With DFT-PBEsol, we obtain for Ru₃Ni₅ in Cmmm, orthorhombic a ρ of 10.73 g/cm^3, an average nearest-neighbor distance ⟨d_NN⟩ of 2.525 Å, an a-axis lattice constant of 7.169 Å, a b of 7.191 Å, a c-axis lattice parameter of 3.581 Å and an avg. NN distance at the Ru site (12 neighbors) of 2.539 Å.
Calculations on KHg2Cl5 in Immm with DFT-r2SCAN yield a ρ of 4.995 g/cm^3, a b of 7.045 Å and an average distance from the Cl site to its first coordination shell of 2.801 Å.
With r2SCAN+D3(BJ), we obtain for CrCl₆ in P3̄1m, trigonal a ρ of 2.866 g/cm^3, an average nearest-neighbor distance ⟨d_NN⟩ of 2.258 Å, a c-axis lattice parameter of 5.047 Å and an avg. NN distance at the Cr site (6 neighbors) of 2.258 Å.
Calculations on Na₄AlGa₃O₈ in P1, triclinic with DFT-r2SCAN yield a ρ of 3.668 g/cm^3, an average nearest-neighbor distance ⟨d_NN⟩ of 1.930 Å, an a-axis lattice constant of 5.261 Å, a b of 5.488 Å, a c-axis lattice parameter of 7.152 Å and an average distance from the Na site to its first coordination shell of 2.296 Å.